| Formula | System | Method | Remark | Result |
|---|---|---|---|---|
| Sn-doped polar orthorhombic HfO2 (Pca2₁) with Sn on 6.25% of cation sites | ε = +2% (biaxial), (111) film, Hf30Sn2O64 SQS supercell, uniform P reversal along the tetragonal-mediated path | r²SCAN+rVV10 | not checked against measurements; the tetragonal structure is distorted | energy barrier for polarization reversal 69.3 meV per formula unit; total energy change on polarization reversal with the dopant configuration frozen 5.1 meV per formula unit; spontaneous polarization P_s (half the switched charge along c) 45.9 μC cm⁻²; spontaneous polarization along the film normal 26.2 μC cm⁻² |
| Ru substituting for Si at the coincidence interface of C54 TiSi2(001) with bcc Ta(110) | solute areal density 1/(1.18 nm²), lattice-matched with 6:15 surface cells at a relative rotation of 10.7°, Ta lattice strained 1.6% and 0.2%, lattice parameters ordered a < b < c | RPBE | not checked against measurements; an idealized interface, with no sites tried inside the Ta | minimum segregation energy over all sites, relative to a substitutional site in bulk TiSi2 (negative if bound) -2.25 eV |
| gaseous Ga(MeCp) | name: (methylcyclopentadienyl)gallium | binary-encounter-Bethe (BEB) theory on G0W0 levels//ωB97X-D3(BJ) | not checked against measurements | E(σ_max) for electron-impact ionization 70 eV |
| AlN in the NaCl (B1) structure containing 25% zinc and 25% germanium on the metal sites | stress-free, Al24Zn12Ge12N48 SQS supercell, one configuration | r²SCAN+rVV10 | this method missed its lab check | energy difference from the wurtzite phase, E − E_wurtzite 555.4 meV per formula unit |
| amorphous In-Ga-O with In:Ga = 2:1 | O atom (bonded to 2 In and 2 Ga; to 2 In and 1 Ga without the defect; 3.94 Å from the defect) at an O vacancy holding one H (charge -1; as H on metal; the missing O was bonded to 2 In and 1 Ga; nearest metals Ga at 1.8 Å, In at 2.0 Å, In at 2.4 Å, In at 3.4 Å and In at 3.5 Å) | HSE06 on r²SCAN geometries | such values missed their lab check; a learned potential made the glass; it may ionize in a larger cell; metals trap two of the electrons, and in HSE06 such forms are almost never as stable as charge +1; includes a lasting rearrangement of the glass | ¹⁷O C_Q -1.88 MHz |
| one O atom interacting with a free-standing 1H-MoS2 monolayer containing one V_S on its top face | at the saddle point for passage through the sheet | r²SCAN+rVV10 | bonds of the sheet break open; the guest pulls one of the sheet's atoms from its place | largest harmonic wavenumber from the guest-only partial Hessian (sheet frozen) 695 cm^-1; ω_harm of the guest (2nd highest mode, fixed sheet) 528 cm^-1; 3rd highest harmonic normal-mode frequency of the guest with all host atoms frozen 188 cm^-1 |
| elementary step Ru(acac)2(CO)2(ads) → Ru(acac)(CO)2(ads) + acac(ads) on CO-precovered Ru(10-15) (5.9 CO/nm²) | 1.69 nm² cell, acac: acetylacetonate | RPBE//rev-vdW-DF2 | DFT didn't follow the whole path; the reactant is unbound in this method, so this means little | forward barrier E_a,fwd, referenced to the adsorbed reactant 0.49 eV |
| β-Si3N4(0001) surface with 6.0 NH2 and 6.0 NH groups per nm² | C atom (in a molecule with no bond to the surface; bonded to 3 H and C; one of 3 alike) of intact adsorbed tBuCOOH, 0.67 nm⁻² coverage | r²SCAN on r²SCAN+rVV10 geometries | - | ground-state Bader charge of C 0.02 e; Bader charge on C in the core-hole state, including the charge of the hole -1.08 e; ΔN_Bader of the adsorbate (core-hole state minus ground state, overestimates charge transfer) 0.06; range of initial-state C 1s core-level shifts among like atoms (max − min) 0.20 eV |
| beta-Ga2O3 | vacancy–zinc defect pair (V_O–Zn_Ga), charge 0, spin 1/2, on the O site with 3 Ga at a mean 1.91 Å and the Ga site with 6 O at a mean 2.00 Å, about C1 symmetry, nucleus: O with 3 Ga at 1.84 to 1.95 Å, 1.85 Å from the atom with the most spin | r²SCAN on HSE06 geometries | this charge is never the stable one | ¹⁷O nuclear quadrupole coupling e²Qq/h 6.55 MHz; spin density integrated over the atom's Voronoi cell 0.064 electrons |
| (0001)-oriented AlN with three-quarters of a monolayer of fluorine atoms, referenced to the topmost aluminum layer | surface F atom (bonded to Al; 0.1 Å below the adsorbate-free surface's top heavy atom; F-Al 1.68 Å) beside intact adsorbed HCl, 1.00 nm⁻² coverage | PBEsol ΔSCF on r²SCAN+rVV10 geometries | its lab check passed, but had no case like this; the slab has an unscreened polarization field; the slab's own field lowers the top's lines by roughly 0.55 eV against the substrate's; at best metastable, as a reacted form is lower; a bond of the surface opens | binding energy E_b of the fluorine 1s level with respect to the vacuum level of the surface without adsorbates (calibrated to one measured line) 690.79 eV |
| gas-phase reaction Ni(acac)2 + HCOOH → Ni(HCOO)(acac) + Hacac | Hacac: acetylacetone (enol), acac: acetylacetonate | transition-state theory with Eckart tunneling on PBE0-D3(BJ)//ωB97X-D3(BJ) (ωB97X-V for some structures) | the same calculation in ωB97M-V missed its lab check on rates; a ground state's spin is unsure; overstated, as the saddle lies below the reactants; another path may be far faster | decadic logarithm of the reaction rate constant in cm³ per molecule per second at 100 °C in the high-pressure limit -16.2; decadic logarithm of the reaction rate constant in cm³ per molecule per second at 200 °C in the high-pressure limit -15.9; decadic logarithm of the reaction rate constant in cm³ per molecule per second at 300 °C in the high-pressure limit -15.8; decadic logarithm of the reaction rate constant in cm³ per molecule per second at 400 °C in the high-pressure limit -15.6 |
| Ge-Si bond breaking by HF(aq) in SiGe modeled as a Ge(SiH3)(OH)2-SiH3 cluster | explicit solvation by 2 extra waters, 1 molar etchant, direct channel, not via an adduct | ωB97M-V/SMD//B3LYP-D4 | this method missed its lab check | G(reactant complex) − G(separated reactants) at 25 °C 20.3 kJ/mol; Gibbs energy of the first transition state relative to the separated reactants (Ge-F forms, Ge-Si breaks and 2 H transfers, 25 °C) 157.8 kJ/mol; ΔG of the intermediate vs. separated reactants (bond broken, new group bound to the center, 25 °C) 146.8 kJ/mol; G_rel of the 2nd TS (2 H transfers, T = 25 °C, zero at isolated reactants) 147.6 kJ/mol; Gibbs energy ΔG of the post-reactive complex relative to the reactants at infinite separation (25 °C) -22.7 kJ/mol |
| crystalline GaAlAs2 (P-4m2) with 3.4×10²⁰ cm⁻³ of Si impurities at 3.12% Ga-site occupancy | ordered alloy, periodically repeated neutral dopants, lattice constants fixed at the undoped r2SCAN values, no SOC | r2SCAN | the same calculation in HSE06 missed its lab check; the sampled k-points may miss some valleys | blue shift of the absorption edge of the undoped host at the same electron concentration in jellium 0.309 eV; optical effective mass of the undoped host with the same number of electrons added in a jellium background 0.276 m_0; bare free-carrier plasmon energy of the impurity-free host with the same number of added electrons in jellium 1.31 eV |
| OH-terminated α-Al2O3(1-102) with 4.1 terminal OH nm⁻² and 4.1 bridging OH nm⁻² | band of the bend of OH bonded to Al (one mode per cell) at the reacting site before the step O-H* + SiMe3(NMe2) → O-SiMe3* + HNMe2, cell area 1.2 nm² | rev-vdW-DF2 | such values missed their lab check in r2SCAN+rVV10 | harmonic vibrational wavenumber ν̃ 743 cm^-1 |
| isolated Al adatom on Al(111) with 0.25 ML of Ir substituted into the surface layer | - | r²SCAN+rVV10 | a lower site may have been missed; the added element's arrangement is assumed | shortest distance to an Al atom at the transition state of the lowest-barrier hop 2.61 Å; z_TS − z_top(clean) for the lowest-barrier hop 2.12 Å; magnitude of the adatom's Hirshfeld magnetic moment (spin only) at the easiest hop's transition state 0.00 μB |
| bare tetragonal SrTiO3(001), TiO2-ended | ordered monolayer of the carboxylic acid C7H6O2 (R-COOH → RCOO* + H*, R = phenyl, H* on a surface anion), 4.95 molecules/nm², 3 per cell | rev-vdW-DF2 | - | average number of bonds between adsorbate and surface, N_b 1.33 per molecule; average length of the bonds between the molecule's oxygen and surface titanium 1.99 Å |